r²SCAN predicts that an O atom (bonded to 3 In and 1 Zn; 2.63 Å from the defect) at an O vacancy holding one H (charge -1; as H on metal; the missing O was bonded to 1 In, 1 Ga and 1 Zn; nearest metals Zn at 1.6 Å, In at 2.0 Å, Ga at 2.5 Å, Zn at 3.1 Å and Zn at 3.5 Å) in amorphous InGaZnO4 (cooled at 270 K/ps) (remark: not checked against measurements; a learned potential made the glass; it may ionize in a larger cell; metals trap two of the electrons, and in HSE06 such forms are almost never as stable as charge +1; includes a lasting rearrangement of the glass; without the cell's charged background, about 0.2 eV higher per unit of positive charge; with the core hole its sign may differ) has an initial-state O 1s binding-energy shift (relative to its element's mean in the defect-free film) of -0.24 eV and an initial-state O 1s binding-energy shift (relative to the same atom without the defect) of 0.28 eV.